{"formula": "CoPt4Ni", "sg": "P4/mmm", "case": "(110) surface, 7.7 Å film", "xc": "EAM (force field)", "surface energy [J/m²]": 2.44}
{"formula": "rhombohedral Co2 La1 Ru1", "sg": "R3m", "xc": "GGA-PBEsol", "bulk modulus [GPa]": 112}
{"formula": "rhombohedral Ge2 Ru3 V2 (112̄0)", "sg": "R3m", "case": "8.3-Å-thick slab", "xc": "HISS", "remark": "doubtful: it includes the strain energy of another functional's geometry", "surface energy [J/m²]": 2.57}
{"formula": "orthorhombic Ni2 Si2 Ti1 Zr1", "sg": "Amm2", "xc": "r²SCAN", "density of states within about 0.4 eV of the Fermi level [states/eV per atom]": 0.599}
{"formula": "orthorhombic Ga1 In5 P4 Sb2", "sg": "C222", "xc": "HSE12", "theoretical widest gap near the Fermi level [eV]": 1.210, "theoretical gap between filled and empty levels [eV]": 1.210}
{"formula": "cubic gadolinium stannate", "sg": "Fd3̄m", "case": "O-site Si (next to 4 Gd), 1/28 substitution", "xc": "SCAN+rVV10", "substitution energy [eV]": 13.21}
{"formula": "tetragonal Au4 Pd2 Sr1 (100)", "sg": "I4/mmm", "case": "3.5-Å-thick slab", "xc": "r²SCAN", "surface energy [J/m²]": 1.27}
{"formula": "monoclinic S5 Te1 Zn6 (100)", "sg": "C2", "case": "5.8-Å-thick slab", "xc": "GGA-PBEsol", "surface energy [J/m²]": 0.54}
{"formula": "La2ZrTiO7", "sg": "Imma", "case": "neutral La-on-Ti antisite, 44-atom cell", "xc": "HSE", "theoretical widest gap near the Fermi level [eV]": 3.829, "theoretical gap between filled and empty levels [eV]": 0.657, "net spin moment of the cell [μB]": 1, "largest spin moment on one atom [μB]": 0.366}
{"formula": "1T-tantalum(IV) sulfide", "case": "Ta-site Y, 1/9 substitution", "xc": "r2SCAN-L", "density of states within about 0.4 eV of the Fermi level [states/eV per atom]": 0.458}
{"formula": "monoclinic C6 Nb1 Ta2 W3", "sg": "Cm", "case": "neutral W vacancy (site 3 of 3), 24 atoms/cell", "xc": "r²SCAN", "mean outward shift of the defect site's first shell of neighbours [Å]": 0.162, "largest shift of a host atom [Å]": 0.185}
{"formula": "trigonal As2 Cs1 K1 Zn2", "sg": "P3̄m1", "xc": "TASK", "theoretical smallest direct gap [eV]": 1.565}
{"formula": "rhombohedral C2 Mo2 V1", "sg": "R3̄m", "xc": "r2SCAN+SOC", "density of states within about 0.2 eV of the Fermi level [states/eV per atom]": 0.527}
{"formula": "orthorhombic Cu3 Ge1 O4 (110)", "sg": "Pmn2₁", "case": "8.3-Å-thick slab", "xc": "HSE", "net moment [μB per atom]": 0.12}
{"formula": "Ge1 Hf1 Te1", "case": "film with its surfaces parallel to the (100) planes, ~10 Å thick, outermost Ge replaced by Pb", "xc": "GGA-PBEsol", "work function [eV]": 4.24}
{"formula": "rhombohedral As2 Ge1 Te4", "sg": "R3̄m", "case": "freestanding sheet, 1-layer-thick film", "xc": "LDA", "cleavage energy [J/m²]": 0.30}